Calculated properties

Task: estimate the OFR2 result for BaSrBi2O2S3 in Cm (remark: doubtful).
Answer: orientationally averaged effective hole mass (harmonic average) 0.734 mₑ

Task: estimate the r²SCAN result for Ti<sub>3</sub>WRu<sub>2</sub> in P4/mmm.
Answer: mean atomic volume 14.9 Å^3/atom

Q: What does LDA (VWN) give for Mn<sub>3</sub>Rh in Pm-3m?
A: The average DOS within approximately ±0.2 eV of the Fermi level is 1.475 states/eV per atom and the average Fermi velocity is 3.138 10⁵ m/s.

Q: What does SCAN give for Ba2AuAs in R-3m (remark: doubtful: it includes the strain energy of another functional's geometry)?
A: The E − E(Fm-3m) is 40.12 meV atom⁻¹.

Task: estimate the BEEF-vdW result for Hf2PSe2 in R-3m.
Answer: lowest optical phonon frequency at Γ (imaginary shown as negative) 72.06 cm⁻¹

Q: What does LAK give for RuTiAl in I4mm (under +6.75% shear between [110] and [001])?
A: The average DOS within approximately ±0.2 eV of the Fermi level is 0.389 states/eV per atom, the average Fermi velocity is 2.634 10⁵ m/s, the spin polarization ratio near the Fermi energy is 25.56 % and the largest atomic spin magnetic moment is 0.621 μ_B.

Q: What does DSH give for ScZn3AlO6 in R3m?
A: The computed smallest valence-to-conduction band gap at the same k-point is 5.386 eV.

Task: estimate the GGA-PBEsol result for Nb2MnVPt4 in Cmmm.
Answer: magnetic moment per atom 0.28 μ_B/atom

Task: estimate the GGA-PBEsol result for B2 NiMn in Pm-3m.
Answer: average DOS within approximately ±0.2 eV of the Fermi level 0.778 states/eV per atom, average Fermi velocity 3.466 10⁵ m/s, spin polarization ratio near the Fermi energy -63.49 % and largest atomic spin magnetic moment 3.334 μ_B

Q: What does vdW-DF-cx give for CaO2 in Pna21 (-1% biaxial strain in the (001) plane)?
A: The E<sub>strained</sub> − E<sub>unstrained</sub> is 1.434 meV atom⁻¹ and the mean in-plane stress (negative in compression) is -1.647 GPa.

Q: What does PET-MAD-S 1.6 (machine-learned potential) give for Ag<sub>4</sub>SnSb in P4/mmm ((110) biaxial strain, ε<sub>∥</sub> = +1.5%, ε<sub>⊥</sub> = 0)?
A: The lowest optical phonon frequency at Γ (imaginary shown as negative) is 36.61 cm⁻¹.

Task: estimate the HSE result for Ti<sub>3</sub>WZn<sub>2</sub> in P4/mmm.
Answer: computed band gap E<sub>g</sub> 0.00 eV

Task: estimate the DFT-LDA result for Ca<sub>3</sub>HfZr<sub>2</sub>Bi<sub>6</sub> in C2/m (remark: doubtful: it includes the strain energy of another functional's geometry).
Answer: formation energy from the elements -0.57 eV/atom

Task: estimate the GGA-PBEsol result for Ga<sub>3</sub>BN<sub>3</sub>P in P3m1 (remark: without LO-TO splitting).
Answer: highest optical phonon frequency at Γ 907 cm⁻¹

Task: estimate the HSE result for Mn2CoB2 in Cmmm.
Answer: average DOS within approximately ±0.2 eV of the Fermi level 0.200 states/eV per atom, spin polarization ratio near the Fermi energy 38.91 % and largest atomic spin magnetic moment 3.464 μ_B

Task: estimate the HISS result for BaEu<sub>3</sub>Zn<sub>2</sub> in P4mm.
Answer: computed band gap E<sub>g</sub> 0.00 eV